Computed values

When Se on P's site in Li3P7 in P212121 (site 4a at 0.03 0.93 0.23) is calculated with r2SCAN with HSE06 band edges, the number of unpaired electrons in the +1 charge state is 0.00, the number of unpaired electrons in the 0 charge state is 1 and the number of unpaired electrons in the -1 charge state is 0.00.
We ran r2SCAN with HSE06 band edges on a zinc-site vacancy in Cu2ZnSiS4 in Pmn2_1, orthorhombic (remark: further charges may be stable) and found that its number of unpaired electrons in the -1 charge state is 1 and its number of unpaired electrons in the -2 charge state is 0.00.
When S vacancy in PbS in Cmcm is calculated with r2SCAN+rVV10 with HSE06 band edges (remark: further charges may be stable), the number of unpaired electrons in the +2 charge state is 0.00, the number of unpaired electrons in the +1 charge state is 1 and the number of unpaired electrons in the 0 charge state is 0.00.
When a nitrogen-site vacancy in CuC2N3 in Cmcm, orthorhombic (Wyckoff position 4c at (0, 0.28, 0.25)) is calculated with r2SCAN+rVV10 with HSE06 band edges, the number of unpaired electrons in the +1 charge state is 0.00, the number of unpaired electrons in the 0 charge state is 1 and the number of unpaired electrons in the -1 charge state is 0.00.
We ran r2SCAN with HSE06 band edges on Mg on In's site in wolframite InTaO4 in P2/c (remark: further charges may be stable) and found that its number of unpaired electrons in the 0 charge state is 1 and its number of unpaired electrons in the -1 charge state is 0.00.
When Mg vacancy in MgSeO4 in Pnma is calculated with r2SCAN with HSE06 band edges, the number of unpaired electrons in the +4 charge state is 0.00, the number of unpaired electrons in the +2 charge state is 0.00, the number of unpaired electrons in the +1 charge state is 1, the number of unpaired electrons in the 0 charge state is 0.00, the number of unpaired electrons in the -1 charge state is 1 and the number of unpaired electrons in the -2 charge state is 0.00.
When an aluminum antisite on the lithium site in chalcopyrite LiAlTe2 is calculated with r2SCAN+rVV10 with HSE06 band edges, the number of unpaired electrons in the +2 charge state is 0.00, the number of unpaired electrons in the +1 charge state is 1, the number of unpaired electrons in the 0 charge state is 0.00, the number of unpaired electrons in the -1 charge state is 1 and the number of unpaired electrons in the -2 charge state is 0.00.
We ran r2SCAN with HSE06 band edges on a beryllium antisite on the silicon site in BeSiAsP in Cc, monoclinic (remark: further charges may be stable) and found that its number of unpaired electrons in the 0 charge state is 0.00, its number of unpaired electrons in the -1 charge state is 1 and its number of unpaired electrons in the -2 charge state is 0.00.
When a carbon-on-phosphorus substitution in MgGeP2 in I-42d, tetragonal is calculated with r2SCAN with HSE06 band edges, the number of unpaired electrons in the 0 charge state is 1 and the number of unpaired electrons in the -1 charge state is 0.00.
When a carbon-on-antimony substitution in half-Heusler HfCoSb in F-43m, cubic is calculated with r2SCAN with HSE06 band edges, the number of unpaired electrons in the 0 charge state is 1 and the number of unpaired electrons in the -1 charge state is 0.00.
When a cobalt-on-magnesium substitution in wurtz-stannite Cu2MgSiS4 is calculated with r2SCAN with HSE06 band edges, the number of unpaired electrons in the 0 charge state is 3 and the number of unpaired electrons in the -1 charge state is 2.
We ran r2SCAN with HSE06 band edges on an oxygen self-interstitial in AgCuAl2O4 in P-6m2, hexagonal (remark: further charges may be stable) and found that its number of unpaired electrons in the 0 charge state is 0.00, its number of unpaired electrons in the -1 charge state is 1 and its number of unpaired electrons in the -2 charge state is 0.00.
We ran r2SCAN+rVV10 with HSE06 band edges on a europium-on-indium substitution in ordered In0.5Al0.5Sb in R3m, rhombohedral (remark: further charges may be stable) and found that its number of unpaired electrons in the 0 charge state is 6 and its number of unpaired electrons in the -1 charge state is 7.
When a lanthanum-on-barium substitution in Ba3SiO5 in I4/mcm, tetragonal (8h position, fractional coordinates 0.18, 0.68, 0) is calculated with r2SCAN with HSE06 band edges (remark: further charges may be stable), the number of unpaired electrons in the +1 charge state is 0.00 and the number of unpaired electrons in the 0 charge state is 1.
When a magnesium-on-lithium substitution in cation-ordered rock salt Li3NbO4 is calculated with r2SCAN with HSE06 band edges (remark: further charges may be stable), the number of unpaired electrons in the +1 charge state is 0.00 and the number of unpaired electrons in the 0 charge state is 1.
When a nitrogen-on-oxygen substitution in MgGeTeO6 in P-31c, trigonal is calculated with r2SCAN with HSE06 band edges, the number of unpaired electrons in the +3 charge state is 0.00, the number of unpaired electrons in the +2 charge state is 1, the number of unpaired electrons in the +1 charge state is 0.00, the number of unpaired electrons in the 0 charge state is 1 and the number of unpaired electrons in the -1 charge state is 0.00.
When a nitrogen-on-sulfur substitution in BiCdS2Br in C2/m, monoclinic (Wyckoff 4i, at 0.08 0 0.76 in direct coordinates) is calculated with r2SCAN with HSE06 band edges (remark: further charges may be stable), the number of unpaired electrons in the 0 charge state is 1 and the number of unpaired electrons in the -1 charge state is 0.00.
When a scandium-on-magnesium substitution in wurtzite MgTe is calculated with r2SCAN+rVV10 with HSE06 band edges, the number of unpaired electrons in the +1 charge state is 0.00 and the number of unpaired electrons in the 0 charge state is 1.
When a carbon-on-nitrogen substitution in Ca2NF in Fd-3m, cubic is calculated with r2SCAN with HSE06 band edges (remark: further charges may be stable), the number of unpaired electrons in the +1 charge state is 2, the number of unpaired electrons in the 0 charge state is 1 and the number of unpaired electrons in the -1 charge state is 0.00.
When Ga vacancy in Ag2GaAlO4 in P-3m1 is calculated with r2SCAN with HSE06 band edges (remark: further charges may be stable), the number of unpaired electrons in the +1 charge state is 0.00, the number of unpaired electrons in the -2 charge state is 1 and the number of unpaired electrons in the -3 charge state is 0.00.
When a nitrogen-site vacancy in Ba2NH in R-3m, rhombohedral is calculated with r2SCAN with HSE06 band edges (remark: further charges may be stable), the number of unpaired electrons in the +3 charge state is 0.00, the number of unpaired electrons in the +2 charge state is 1 and the number of unpaired electrons in the +1 charge state is 0.00.
When a tin-on-bismuth substitution in rhombohedral Bi2Te3 is calculated with r2SCAN+rVV10 with HSE06 band edges (remark: further charges may be stable), the number of unpaired electrons in the 0 charge state is 1 and the number of unpaired electrons in the -1 charge state is 0.00.
We ran r2SCAN with HSE06 band edges on an oxygen-site vacancy in MgS2O7 in P-1, triclinic (Wyckoff 2i, at 0.22 0.52 0.86 in direct coordinates) (remark: From another starting structure this defect rearranged the whole cell, so a lower form exists, its energies are upper limits, and its levels may be wrong) and found that its number of unpaired electrons in the +2 charge state is 0.00, its number of unpaired electrons in the +1 charge state is 1, its number of unpaired electrons in the 0 charge state is 0.00, its number of unpaired electrons in the -1 charge state is 1 and its number of unpaired electrons in the -2 charge state is 0.00.
We ran r2SCAN with HSE06 band edges on an antimony-on-titanium substitution in Pb2ZrTiO6 in R3m, rhombohedral and found that its number of unpaired electrons in the +1 charge state is 0.00 and its number of unpaired electrons in the 0 charge state is 1.
We ran r2SCAN with HSE06 band edges on Ge vacancy in yavapaiite-type BaGe(PO4)2 in C2/m and found that its number of unpaired electrons in the -3 charge state is 1 and its number of unpaired electrons in the -4 charge state is 0.00.
When a magnesium-on-indium substitution in 3R-CuInO2 is calculated with r2SCAN with HSE06 band edges, the number of unpaired electrons in the 0 charge state is 1 and the number of unpaired electrons in the -1 charge state is 0.00.
When a nitrogen-on-oxygen substitution in ZrOS in P2_13, cubic is calculated with r2SCAN with HSE06 band edges, the number of unpaired electrons in the 0 charge state is 1 and the number of unpaired electrons in the -1 charge state is 0.00.
When Cd on Te's site in MgCdTe2 in R3m (site 3a at 0 0 0.88) is calculated with r2SCAN+rVV10 with HSE06 band edges, the number of unpaired electrons in the +2 charge state is 0.00, the number of unpaired electrons in the +1 charge state is 1, the number of unpaired electrons in the 0 charge state is 0.00 and the number of unpaired electrons in the -1 charge state is 1.
We ran r2SCAN with HSE06 band edges on a nitrogen-on-selenium substitution in Cu3NbSe2S2 in Cmm2, orthorhombic (remark: further charges may be stable) and found that its number of unpaired electrons in the 0 charge state is 1 and its number of unpaired electrons in the -1 charge state is 0.00.
When interstitial N in MgSnN2 in Pna21 is calculated with r2SCAN with HSE06 band edges (remark: further charges may be stable), the number of unpaired electrons in the +3 charge state is 0.00, the number of unpaired electrons in the +2 charge state is 1, the number of unpaired electrons in the +1 charge state is 2 and the number of unpaired electrons in the 0 charge state is 1.
We ran r2SCAN with HSE06 band edges on a fluorine-on-sulfur substitution in KCu4AsS4 in P2_1, monoclinic (site at 0.34 0.44 0.95, multiplicity 2, Wyckoff letter a) and found that its number of unpaired electrons in the +1 charge state is 0.00, its number of unpaired electrons in the 0 charge state is 1 and its number of unpaired electrons in the -1 charge state is 0.00.
We ran r2SCAN with HSE06 band edges on a zinc self-interstitial in rutile ZnF2 in P4_2/mnm, tetragonal and found that its number of unpaired electrons in the +2 charge state is 0.00, its number of unpaired electrons in the +1 charge state is 1 and its number of unpaired electrons in the 0 charge state is 0.00.